At the rev-vdW-DF2 level, the reaction MoCp2Cl2* → Mo(cyclo[CCHCHCHCH])CpCl2* + H* on Mo(110) precovered with 14.3 Al per nm² (supercell area of 1.75 nm²) shows a C-H bond length in the transition state (breaking bond) of 1.33 Å, a modulus of the imaginary harmonic frequency of the transition structure on a rigid slab of 310 cm-1, a net atomic Bader charges summed over the adsorbate in the transition state of -1.70 e and a zero-point energy correction to the forward activation energy of -0.17 eV.
At the rev-vdW-DF2 level, the reaction cyclo[CCH(O)CH2CH2CCHCHCH2]* → cyclo[CCH(O)CH2CH2CCHCHCH]* + H* on Rh(100) shows a C-H bond length in the transition state (breaking bond) of 1.67 Å, a modulus of the imaginary harmonic frequency of the transition structure on a rigid slab of 864 cm-1, a net atomic Bader charges summed over the adsorbate in the transition state of -0.79 e and a zero-point energy correction to the forward activation energy of -0.15 eV.